crystal  space group  theory  volume [Å³ per atom]
B2 CoAl  No. 221  SevenNet-0 (machine-learned potential)  11.6